r2SCAN + Boltzmann transport with a constant relaxation time run on TiAs (space group P63/mmc), r2SCAN structure (remark: this method missed its lab check on Hall coefficients for a constant mean free path) finished: normal Hall coefficient at 295 K (low field along a, negative for n-type conduction) = -1.04 ×10⁻¹⁰ m³/C, low-field ordinary Hall coefficient R_H at 295 K for B ∥ c = -1.75 ×10⁻¹⁰ m³/C, direction-averaged ordinary low-field Hall coefficient R_H at 295 K (negative for electrons) = -1.28 ×10⁻¹⁰ m³/C